amorphous InGaZnO4 of low density (5.24 g/cm³), O atom (neighbours Zn at 1.83 Å (which has 3 O), Zn at 1.86 Å (4 O), Zn at 1.91 Å (4 O); 2.89 Å from the defect) at an O vacancy (charge +2; the missing O was bonded to 1 In, 1 Ga and 1 Zn; nearest metals Zn at 2.2 Å, Ga at 3.0 Å, Zn at 3.4 Å, In at 3.4 Å and Zn at 3.4 Å) by LAK on r²SCAN geometries (remark: such values missed their lab check; a learned potential made the glass; the structure isn't a minimum in HSE06; includes a lasting rearrangement of the glass) -> ¹⁷O quadrupole coupling C_Q (eQV_zz/h) 4.23 MHz, asymmetry parameter η of the electric field gradient tensor 0.36